Q: What does MACE-MPA-0 (machine-learned potential) give for TiHf2V (F-43m, no. 216) (remark: without LO-TO splitting)?
A: The highest-frequency Γ mode without LO–TO splitting is 129 1/cm.

Task: estimate the DFT-PBEsol result for BaIrBr6 (R-3m) (remark: without LO-TO splitting).
Answer: highest-frequency Γ mode without LO–TO splitting 226 1/cm

Task: estimate the DFT-HSE06 result for Hf2Ti2C (P-3m1, no. 164) (remark: without LO-TO splitting).
Answer: highest-frequency Γ mode without LO–TO splitting 596 1/cm

Q: What does DFT-PBEsol give for LuZn2SbSO5 (P1, no. 1) (remark: without LO-TO splitting)?
A: The highest-frequency Γ mode without LO–TO splitting is 645 1/cm.

Q: What does BEEF-vdW give for RbScO2 (P63/mmc) (at 4.5 GPa) (remark: without LO-TO splitting)?
A: The highest-frequency Γ mode without LO–TO splitting is 590 1/cm.

Task: estimate the EAM (force field) result for ZrNiCuAl (F-43m, no. 216) ((001) in-plane biaxial strain of +0.75%) (remark: without LO-TO splitting).
Answer: highest-frequency Γ mode without LO–TO splitting 247 1/cm

Q: What does PET-MAD-S 1.6 (machine-learned potential) give for In3NPSb (P3m1, no. 156) (remark: without LO-TO splitting)?
A: The highest-frequency Γ mode without LO–TO splitting is 497 1/cm.

Q: What does DFT-r2SCAN give for GaAlSSe2 (Cc) (-3% biaxial strain in the (001) plane) (remark: without LO-TO splitting)?
A: The highest-frequency Γ mode without LO–TO splitting is 494 1/cm.